Calculated properties

the aqueous cleavage of the Sc-O bond of Sc(OH)2(H2O)-OSc(OH)2(H2O) (a cluster model of Sc2O3) by HF2⁻, 3 further explicit waters, etchant at 1 mol/L, a path on which the metal first binds the new group
functional: PBE0-D3(BJ)/SMD//B3LYP-D4
remark: this method missed its lab check; the metal has fewer neighbors than in many solids, so may react far more easily than its film; the metal may hold too few waters; ωB97M-V's barriers on metals are below measured ones; forms with a further bridge, which can be much lower, were left out
log10 of the Eyring rate per bond in s⁻¹ (25 °C, 1 mol/L of etchant): 4.1

Si-N bond breaking by H2O (aqueous, Si3N4 cluster model Si(NH2)2(OH)-NHSiH3), in water alone, 1 additional explicit solvent water, associative mechanism
functional: DLPNO-CCSD(T)/CBS//B3LYP-D4 plus ωB97M-V/SMD solvation
remark: this method missed its lab check; the change with temperature is unreliable; ωB97M-V's Si-N barriers are far below those from measured etch rates
log10 of the Eyring rate per bond in s⁻¹ (80 °C, in pure water): -0.8
log10 of the Eyring rate per bond in s⁻¹ (160 °C, in pure water): 0.2